Al<sub>3</sub>Fe<sub>5</sub>Mn (Fmm2, no. 42) / PBEsol (remark: doubtful) / V/N: 11.2 Å³ per atom
NiCoO2 (R-3m) / r2SCAN / V/N: 9.4 Å³ per atom
AsGdO<sub>4</sub> (I4<sub>1</sub>/amd, no. 141), +3.38% shear strain between [110] and [001] / SOGGA11 / largest local magnetic moment (spin contribution): 6.784 μB / energy difference ΔE with respect to the unstrained lattice: 1.717 meV per atom / shear stress: 1.076 GPa
CaMgSe<sub>5</sub>Zn<sub>3</sub> (Imm2, no. 44) / r2SCAN / V/N: 25.6 Å³ per atom